amorphous Ga-Zn oxide (Ga:Zn = 1:1), O atom (bonded to 1 Ga and 3 Zn at 1.91 to 2.04 Å), defect-free, quenched sample 3 | HSE06 on r2SCAN geometries (remark: such values missed their lab check; a learned potential made the glass) | NQCC C_Q for ¹⁷O: -1.97 MHz
SiH2CH3/MoSi2(112) adsorption system (tetragonal phase, Si-terminated, 16.9 Si/nm² preadsorbed), in-plane cell area 1.24 nm² | rev-vdW-DF2 (remark: the surface itself rearranges; the layer rearranges into a lower form than its reference) | shortest Si(adsorbate)–Si(surface) bond length: 2.36 angstrom | intramolecular C–H bond length of the adsorbed species: 1.10 angstrom | intramolecular C–Si bond length of the adsorbed species: 1.88 angstrom | intramolecular Si–H bond length of the adsorbed species: 1.50 angstrom
amorphous Ga-Zn mixed oxide with a molar Ga-to-Zn ratio of 2:1, O atom (neighbours Ga at 1.88 Å (which has 4 O), Ga at 1.90 Å (4 O), Ga at 1.92 Å (5 O)), defect-free quenched configuration #6, spectral broadening 1 eV, measured ZnO peak used as the energy calibration standard | LAK with a full core hole on r2SCAN geometries (remark: such values missed their lab check; a learned potential made the glass) | O K-edge absorption onset at a cross section of 0.25 Mb: 532.91 eV | spectral centroid Ec of the oxygen K-edge absorption in the range 528 to 548 eV: 538.66 eV | energy position of peak 1 of 2 in the O K-edge X-ray absorption near-edge structure: 534.9 eV | energy of the 2nd of 2 peaks in the O K-edge XANES: 539.1 eV
amorphous In-Zn mixed oxide with a molar In-to-Zn ratio of 1:2, Zn atom (bonded to 4 O at 1.96 to 2.05 Å), defect-free, melt-quenched sample 4 | r2SCAN meta-GGA (remark: such values missed their lab check; a learned potential made the glass) | QCC C_Q for Zn-67: 17.0 MHz | asymmetry parameter η of the electric field gradient tensor: 0.47